Simulation summary

| compound | space group | theory | formation energy per atom [eV atom⁻¹] | experiment |
|---|---|---|---|---|
| NbTeI | P31m | r2SCAN+rVV10 | -0.50 | - |
| Ni<sub>3</sub>Ga<sub>2</sub>Al | P-6m2 | r2SCAN | -0.44 | - |
| monoclinic FeNbO4 | P2/c | r2SCAN+U | -2.48 | - |
| Bi3Os3O11 | Pn-3 | r2SCAN | -1.22 | - |
| Co4RuBe20Al4Si | R3m | r2SCAN | -0.33 | - |
| PtTe3 | Ia-3d | r2SCAN+rVV10 | -0.26 | - |
| Hg<sub>2</sub>CdZnS<sub>4</sub> | I-4 | r2SCAN+rVV10 | -0.53 | - |
| Zn4Si | I4/m | r2SCAN | 0.18 | - |
| Sr<sub>3</sub>HfV<sub>2</sub>O<sub>9</sub> | P-3m1 | r2SCAN | -3.22 | - |
| CuAl<sub>4</sub>O<sub>8</sub>H<sub>3</sub> | R-3m | r2SCAN | -2.42 | - |
| TiReGe | P-62m | r2SCAN | -0.52 | - |
| rock-salt MnO | Fm-3m | r2SCAN+U | -1.97 | formation enthalpy = -385 kJ/mol, or -2 eV/atom (cubic, 298 K) |
| rhombohedral perovskite BiAlO<sub>3</sub> | - | r2SCAN | -2.27 | - |
| Ga<sub>8</sub>WO<sub>12</sub>Se<sub>2</sub> | Pm | HSE06+D3 | -1.80 | - |
| KNa<sub>3</sub>Ta<sub>2</sub>W<sub>2</sub>O<sub>12</sub> | R-3m | r2SCAN | -2.59 | - |
| BaNiO3 | R-3m | HSE06 | -1.66 | - |
| CuSi2N3 | Cmc21 | r2SCAN+rVV10 | -0.92 | - |
| TlBa8InSb6O24 | I-4m2 | r2SCAN+rVV10 | -2.32 | - |
| CuTaS<sub>2</sub> | R3m | r2SCAN | -0.83 | - |
| RbCu<sub>3</sub>O<sub>2</sub> | P-3m1 | r2SCAN+U | -0.86 | - |
| TlTiVO5 | Pna21 | r2SCAN+U | -2.48 | - |
| ThOSe (thorium oxyselenide) | P4/nmm | r2SCAN+rVV10 | -3.27 | - |
| HfZr<sub>3</sub>N<sub>4</sub> | Pm-3m | r2SCAN | -1.92 | - |
| ScNb2N3 | R-3m | r2SCAN | -1.68 | - |